Computed values

With LAK on r2SCAN geometries, we obtain for an O atom (bonded to 1 In, 1 Ga and 1 Zn; to 2 In, 1 Ga and 1 Zn without the defect; 2.51 Å from the defect) at an O vacancy holding one H (charge -1; as H on metal; the missing O was bonded to 2 In and 2 Ga; nearest metals Ga at 1.8 Å, Ga at 2.3 Å, In at 2.5 Å, Zn at 3.4 Å and In at 3.5 Å) in a-InGaZnO4 (cooling rate 270 K/ps) (remark: such values missed their lab check; a learned potential made the glass; the structure isn't a minimum in HSE06; it may ionize in a larger cell; metals trap two of the electrons, and in HSE06 such forms are almost never as stable as charge +1; includes a lasting rearrangement of the glass) a ¹⁷O quadrupolar coupling constant C_Q of 5.54 MHz.